DFT results

## AlBO₄V (Cmcm)
r²SCAN+U results
formation energy per atom: -2.71 eV per atom

## FeAl(BO3)2 (R-3)
r²SCAN+U results
formation energy per atom: -2.62 eV per atom